Computed values

[HSE] KSbS2 (space group No. 15): magnetization M = 0.00 μ_B/atom
[r²SCAN+rVV10] TlCuO2 (space group Cmcm): compression modulus = 43 GPa